Within r2SCAN molecular dynamics, one impact of a neutral 50 eV Ar atom on clean W(110) (incident at 30° from the normal, on a line that passes 1.73 Å from W at the top and 0.96 Å from W at the top, slab at 0 K) (remark: one trajectory, not a mean) is found to have an exit energy of the reflected Ar of 20.28 eV, a kinetic energy of reflected argon normalised to its impact energy (E/E_0) of 40.6 %, a polar exit angle θ_f of scattered Ar, measured from the normal of 33 degrees and a lab-frame scattering angle of reflected Ar w.r.t. its incident direction of 117 degrees. One impact of a neutral 35 eV Ar atom on bare TiN(100) (incident along the normal, aimed at a point 0.1 Å from the middle of the widest gap between the top atoms, on a line that passes 1.40 Å from N at the top and 1.58 Å from N at the top, slab at 0 K) was studied in PBEsol molecular dynamics (remark: not checked against measurements; one trajectory, not a mean), where its exit energy of the reflected Ar equals 7.28 eV and its kinetic energy of reflected argon normalised to its impact energy (E/E_0) equals 20.8 %.